DFT results

With DFT (PBEsol), we obtain for MnAl₂ [P4/mmm, tetragonal] a lowest optical phonon at the zone centre (negative if imaginary) of 215.9 cm⁻¹. Calculations on Rb₄AuBr₂Cl [P2/m, monoclinic] with r2SCAN meta-GGA yield a calculated smallest direct gap of 3.762 eV. With DFT (PBEsol), we obtain for TaVIr₂O₈ [Immm, orthorhombic] ((001) plane strained biaxially by -0.5%) a lowest optical phonon at the zone centre (negative if imaginary) of 45.89 cm⁻¹. With MN15-L, we obtain for B₂NP [P3m1, trigonal] an electron effective mass of 0.38 m_e.